Compound; Space group; System; Method; Remark; Surface energy σ [J/m2]
ordoñezite (ZnSb2O6); -; (1 0 1) facet; r²SCAN; -; 1.43
Hf6Pd16Al7; Fm-3m; (100) surface; r²SCAN; -; 1.84
KBa7V4O16TeI; P1, #1; (1 -1 1) facet; r²SCAN; -; 0.47
CaSc2O4; Cmcm, #63; (1 3 0) facet; r²SCAN; -; 1.08
Hg2SnS4; I-4; (001) surface; r2SCAN+rVV10; may be polar; 0.83
LiBe2BO4; I-42m, #121; (1 0 2) facet; r²SCAN; -; 1.30
B20 RhSi; P213, #198; (2 1 0) facet; r²SCAN; -; 1.68
WRe2Fe2CoP3; Pnma, #62; (1 2 0) facet; r²SCAN; -; 2.20
BaIrAs2; P21/m; (100) surface; r²SCAN; -; 0.58
Cs3PS4; Pnma, #62; (1 1 1) facet; r²SCAN; -; 0.19
Ti2RuAl; Pmma; (112) surface; GGA-PBEsol; -; 2.03
Cs2WO4; Pnma; (101) surface; r²SCAN; -; 0.21